compound, functional, remark, "segregation energy from the Mo lattice interior, most stable bulk site as reference (negative = stable segregation) [eV]"
diffusion of nitrogen along the Σ3 (111)[1-10] symmetrical tilt grain boundary in body-centered cubic molybdenum, RPBE, the same calculation in r2SCAN missed its lab check, -2.25